Computed values

| Formula | Symmetry | Case | Functional | Remark | Defect formation energy [eV] |
|---|---|---|---|---|---|
| Nb2VPd9 | P4/mmm, no. 123 | neutral antisite vanadium on the niobium sublattice, 24-atom cell, chemical potentials of the pure elements | r²SCAN | doubtful: the run may have ended in a false, metastable or unconverged electronic or spin state | 0.18 |
| In3Ga2As4Sb | Cm, no. 8 | Ga_In^× center (site 2 of 3), 30-atom cell, chemical potentials of the pure elements | HSE | doubtful: it includes the strain energy of another functional's geometry | -0.08 |